SiFN(CH3)2* dissociation into N(CH3)2* and SiF* on the Co/Si-terminated CoSi(100) surface was studied in RPBE//rev-vdW-DF2 (remark: not checked against measurements), where its reaction energy relative to isolated adsorbed species, without coadsorbate interactions equals 0.27 eV. the reaction Hdmpd* → dmpd* + H* on Ru(10-15) (Hdmpd: 2,4-dimethyl-1,3-pentadiene, dmpd: 2,4-dimethylpentadienyl) was studied in rev-vdW-DF2 (remark: not checked against measurements), where its reaction energy relative to isolated adsorbed species, without coadsorbate interactions equals -0.65 eV. The etch step (*Si)SiCl3 → *SiCl + SiCl2(g) (SiCl2 leaving; once the site has reacted with 2 HCl) on silicon (100)-(2×1) with a single chlorine on each dimer atom (cell area 1.18 nm²) was studied in ωB97M-V//r2SCAN+rVV10 with a CCSD(T) cluster correction (remark: not checked against measurements; includes the strain of a crowded layer), where its reaction energy with the products still adsorbed equals 0.99 eV. Within rev-vdW-DF2//r2SCAN+rVV10, the reaction Mo(NtBu)2(NMe2)2 → Mo(NtBu)2(NMe2)* + NMe2* (Mo(NtBu)2(NMe2)2 = bis(tert-butylimido)bis(dimethylamido)molybdenum) at a full inhibitor layer of 3-hexyne (bound by hexyne → C6H9* + ½ H2; 3.3 per nm²), less one molecule per cell, on bare Mo(110) (1.54 nm² cell) (remark: not checked against measurements; a product has no bond to the surface, and might desorb) is found to have a ΔE_rxn (separated reactants → adsorbed products) of 0.06 eV. Within rev-vdW-DF2//r2SCAN+rVV10, the reaction Cl* + H* → HCl(g) (recombinative desorption) at neighbouring atoms of two dimers in one row (Si-Cl and Si-H) on otherwise clean pseudomorphic Si0.25Ge0.75(001)-2×1 on Si (−3.0% in-plane strain) (surface supercell of 2.36 nm²) (remark: not checked against measurements; a state with two lone dangling bonds may have a lower, spin-polarized form; one random arrangement of the alloy) is found to have an energy change of reaction, final state = separated products of 2.36 eV, a ΔEr to the adsorbed product state, prior to desorption of 2.02 eV and a ΔE_des of the gaseous product of 0.34 eV. the reaction Rh(EtCp)* + O* → Rh(cyclo[C(CHCH3)CHCHCHCH])* + OH* on Rh(211) was studied in RPBE//rev-vdW-DF2 (remark: this method puts whole depositions too far uphill), where its reaction energy relative to isolated adsorbed species, without coadsorbate interactions equals -0.27 eV. Within r2SCAN+rVV10, the reaction HfCl4 → HfCl3* + Cl* on amorphous Al2O3 bearing 7.2 fluorine atoms per square nanometer (supercell area of 1.11 nm²) (remark: not checked against measurements; one patch of a glass that a learned potential made; the slab has a lower form) is found to have a ΔE_rxn (separated reactants → adsorbed products) of -1.92 eV. Within r2SCAN+rVV10//rev-vdW-DF2, the reaction TaBr4* → TaBr3* + Br* on N-terminated ε-TaN(10-11) (remark: this method puts whole depositions too far uphill) is found to have a reaction energy relative to isolated adsorbed species, without coadsorbate interactions of -0.80 eV. Within optB88-vdW//r2SCAN+rVV10, the reaction Hf(NMe2)4 → C8H23HfN4* + H* (by C-H scission; Hf(NMe2)4 = tetrakis(dimethylamido)hafnium) at a full inhibitor layer of ethanol (bound by EtOH → C2H5O* + ½ H2; 4.2 per nm²) on clean Pt(111) surface (supercell area of 1.67 nm²) (remark: not checked against measurements; the reference layer relaxed to a lower form) is found to have a ΔE_rxn (separated reactants → adsorbed products) of -1.20 eV. Rh(CH2CHCH2)(CH2CCH2) dissociation into Rh(CH2CHCH2) and CH2CCH2 on the Si-terminated (011) surface of MnP-type RhSi (lattice axes b < a < c) was studied in RPBE//rev-vdW-DF2 (remark: this method puts whole depositions too far uphill), where its reaction energy relative to isolated adsorbed species, without coadsorbate interactions equals -0.11 eV. Within RPBE//rev-vdW-DF2, the reaction SiBrCl* → SiBr* + Cl* on Si-terminated C49-TiSi2(021) (axes a < c < b) (remark: not checked against measurements) is found to have a reaction energy relative to isolated adsorbed species, without coadsorbate interactions of -0.58 eV. the reaction AlCpI* → AlI* + (Cp)* on Al-terminated Al3Ti(110) was studied in r2SCAN+rVV10//rev-vdW-DF2 (remark: this method puts whole depositions too far uphill), where its reaction energy relative to isolated adsorbed species, without coadsorbate interactions equals 0.40 eV. The reaction O-H* + HfCpCl3 → O-Hf(C5H5)Cl2* + HCl (HfCpCl3 = trichloro(cyclopentadienyl)hafnium) at a full inhibitor layer of bis(dimethylamino)dimethylsilane (bound by SiMe2(NMe2)2 + H* → SiC4H12N* + C2H7N; 1.7 per nm²), less one molecule per cell, on a-HfO2 with a surface OH coverage of 6.7 per nm² (supercell area of 1.19 nm²) was studied in optB88-vdW//r2SCAN+rVV10 (remark: not checked against measurements; one patch of a glass that a learned potential made), where its ΔE_rxn (separated reactants → adsorbed products) equals -1.00 eV. The reaction O-H* + SiMe3(NMe2) → O-SiMe3* + HNMe2 (SiMe3(NMe2) = (dimethylamino)trimethylsilane) on beta-Si3N4 (0001) with 6.0 OH and 6.0 NH groups per nm² (supercell area of 1.50 nm²) was studied in optB88-vdW//r2SCAN+rVV10 (remark: not checked against measurements; the slab has a lower form), where its ΔE_rxn (separated reactants → adsorbed products) equals -1.64 eV, its ΔE, separated reactants → separated products equals -1.08 eV and its gaseous product desorption energy equals 0.57 eV. Within r2SCAN+rVV10, the reaction NH2* + BuPO3H2 → O2P(OH)Bu* + NH3 (BuPO3H2 = butylphosphonic acid) on AlN(0001) with 0.75 ML NH2 + 0.25 ML NH3 on the surface Al atoms (supercell area of 1.00 nm²) (remark: not checked against measurements; the polar slab has an unscreened field) is found to have a ΔE, separated reactants → separated products of -1.16 eV. The reaction Si-C + CH3OH → Si-OCH3 + H-C of one molecule with one Si-C bond in non-crystalline SiCN hydrogenated to 39 at.% H (cell formula Si36N22C28H54) (one typical bond, r = 1.9 Å, θ(Si–C–X) = 104°/110°/121°, nearest neighbors of attacked Si: 1 N and 3 C, of leaving C: 1 H and 3 Si) was studied in r2SCAN+rVV10 (remark: this method missed its lab check on reaction energies; the glass is a bond-switching model), where its overall reaction energy from the free gas molecule and guest-free glass to the product (negative if downhill) equals 1.59 eV.